According to r2SCAN+rVV10, pentakis(dimethylamido)tantalum adsorbed on amorphous SiO2 with 4.1 OH per 100 Å² of surface (1.45 nm² cell) (remark: not checked against measurements; one patch of a glass that a learned potential made; the slab has a lower form) has a molecular adsorption energy (negative if bound) of -1.24 eV.